When hole carriers in orthorhombic ZnBeS2 (No. 26) is calculated with r2SCAN+SOC, the thermopower S with 1e+18 carriers/cm³ at 900 K is 666 μV K⁻¹, the thermopower S with 1e+19 carriers/cm³ at 900 K is 469 μV K⁻¹, the thermopower S with 1e+20 carriers/cm³ at 900 K is 280 μV K⁻¹ and the thermopower S with 1e+21 carriers/cm³ at 900 K is 139 μV K⁻¹.
We ran r2SCAN+SOC on conduction electrons in tetragonal CaAg2SnS4 (No. 121) and found that its thermopower S with 1e+18 carriers/cm³ at 900 K is -478 μV K⁻¹, its thermopower S with 1e+19 carriers/cm³ at 900 K is -284 μV K⁻¹ and its thermopower S with 1e+20 carriers/cm³ at 900 K is -119 μV K⁻¹.